First-principles data

When the insertion channel of the gas-phase SiF2 + Ti(CH3)Cl3 reaction leading to Ti(SiF2CH3)Cl3 is calculated with transition-state theory with Eckart tunneling on PBE0-D3(BJ)//ωB97X-D3(BJ) (remark: the same calculation in ωB97M-V missed its lab check on rates; may be far slower at low pressure), the log10(k∞/cm³ molecule⁻¹ s⁻¹) at 100 °C is -14.8, the log10(k∞/cm³ molecule⁻¹ s⁻¹) at 200 °C is -14.7, the log10(k∞/cm³ molecule⁻¹ s⁻¹) at 300 °C is -14.6 and the log10(k∞/cm³ molecule⁻¹ s⁻¹) at 400 °C is -14.6. When the reaction Si3H8* → SiH3SiH2SiH2* + H* on Si-terminated tetragonal MoSi2(112) precovered with 4.0 N(CH3)2 per nm² (1.24 nm² cell) is calculated with harmonic transition-state theory on rev-vdW-DF2 (remark: this method missed its lab check on clean surfaces' barriers), the log₁₀ of the forward rate constant kf (s⁻¹) at 200 °C is 3.9, the log₁₀ of the forward rate constant kf (s⁻¹) at 300 °C is 5.3, the log₁₀ of the forward rate constant kf (s⁻¹) at 400 °C is 6.3, the lg(k_rev/s⁻¹) at 300 °C, site-normalised, unit coverages is 2.5 and the log10 of the reactive sticking probability at 300 °C, assuming no blocking by the layer is -8.0.